Computed values

amorphous In2O3, O atom (bonded to 4 In; 2.98 Å from the defect) at an O vacancy (charge +2; the missing O was bonded to 4 In; nearest metals In at 2.3 Å, In at 2.5 Å, In at 2.5 Å, In at 2.7 Å and In at 3.7 Å); LAK on r²SCAN geometries (remark: such values missed their lab check; a learned potential made the glass); quadrupole coupling C_Q of ¹⁷O: 1.79 MHz
hexafluorobutadiene adsorbed on fluorinated rutile TiO2(110), with 5.2 terminal F and 5.2 bridging F per nm², non-dissociative adsorption, θ = 0.87 nm⁻²; r²SCAN+rVV10 (remark: the gap nearly closes, so it's sensitive to the cell and method; the surface is metastable, as it has a lower form); net Bader charge on the adsorbate: 0.30 e; vacuum level shift on adsorption: -1.01 eV; magnitude of the adsorbate's Hirshfeld spin moment: 0.30 μB